- tetragonal LaMg4Ge3 (P4/mmm, #123): PET-OMat-S (machine-learned potential) average volume per atom 22.4 Å3/atom